DFT results

[rev-vdW-DF2] Y2Pd2Pb(1 0 0) (No. 127), 11.6 Å thick (remark: doubtful: it includes the strain energy of another functional's geometry): surface energy = 1.3 J/m²
[PET-OMat-S (machine-learned potential)] ordered Sn0.1Si0.4Ge0.5 (No. 8), neutral Si antisite on the Ge site (Si_Ge) (site 3 of 5), pure-element reservoirs, 30-atom supercell: formation energy = 0.0 eV